formula & space group & system & theory & result \\
\hline
VO$_2$F & Pcca & (011) slab & r2SCAN+rVV10 & surface energy 0.26 J/m2 \\
Na$_2$Zn$_3$O$_2$Se$_2$ & C2/c & - & DFT-r2SCAN & density 4.44 g/cm³; energy above competing phases 85 meV/atom; cohesive energy 3.19 eV/atom \\
In$_2$P$_3$N$_7$ & C2/c & - & DFT-r2SCAN & density 5.21 g/cm³; energy above competing phases 108 meV/atom; cohesive energy 4.37 eV/atom \\
LuNiGa4 & Cmcm & - & DFT-r2SCAN & net moment 0.00 μB/atom \\
Mg$_{10}$Sb$_2$Te$_7$ & Imm2 & - & DD-r2SCANH with spin-orbit coupling & excess of the least direct gap over the band gap by DD-r2SCANH 0.00 eV \\
K$_2$SbOF$_5$ & P3$_1$ & - & r2SCAN+rVV10 & energy above competing phases 17 meV/atom \\
Ge$_3$As$_2$P & C2/m & (20-1) slab & r2SCAN+rVV10 & surface energy 0.17 J/m2 \\
Na$_3$Li$_3$Sb$_2$ & P-4m2 & - & HSE06 with spin-orbit coupling & theoretical band gap 1.03 eV \\
KNa4CuP2 & R-3m & - & DFT-r2SCAN & density 2.30 g/cm³; energy above competing phases 14 meV/atom; cohesive energy 2.44 eV/atom \\
BiScO$_4$ & P2/c & - & DFT-r2SCAN & theoretical least direct gap 1.61 eV \\
PbTa$_2$S$_4$ & Pmc2$_1$ & - & DFT-r2SCAN & bulk modulus 80 GPa \\
CsSbO3 & R-3 & (0001) surface & r2SCAN+rVV10 & ionization energy 3.84 eV \\
Ti$_2$FeAl$_3$ & R-3m & - & DFT-r2SCAN & density 4.27 g/cm³; energy above competing phases 45 meV/atom; cohesive energy 4.51 eV/atom; states at Fermi level 0.76 per eV per atom \\
BaGe & Cmcm & (010) surface & DFT-r2SCAN & work function 1.63 eV \\
Na$_2$CaCl$_4$ & Pbam & - & DFT-r2SCAN & net moment 0.00 μB/atom \\
LiZn$_2$BS$_4$ & Pnma & - & DFT-HSE06 & volume 17.9 Å³/atom \\
In$_2$Ga$_{13}$RhO$_{24}$ & P-1 & - & r2SCANh & volume 10.9 Å³/atom \\
Mg7Zn8AlOF31 & Cmm2 & - & derived from HSE06, and from the study of self-trapping (r2SCAN+rVV10, with the carrier's self-interaction removed) & theoretical band gap less the depth of the self-trapped hole's level 1.56 eV \\
Li$_2$Mo$_3$Se$_4$ & P1 & (011) slab & DFT-r2SCAN & surface energy 0.51 J/m2 \\
RbCa$_2$Ta$_3$O$_{10}$ & P2$_1$/c & - & DFT-r2SCAN & net moment 0.00 μB/atom \\
CdZnSn$_2$O$_6$ & R-3 & - & DFT-HSE06 & theoretical band gap 3.05 eV \\
Ca$_2$MgMoO$_6$ & P-1 & - & DFT-HSE06 & theoretical least direct gap 3.76 eV; theoretical band gap with spin-orbit coupling 3.68 eV \\
Sc$_4$As$_3$Te & Pm-3m & - & r2SCAN+rVV10 & energy of formation -1.51 eV/atom \\
Li$_3$CuCl$_4$ & Pmn2$_1$ & - & DFT-HSE06 & theoretical least direct gap 4.67 eV \\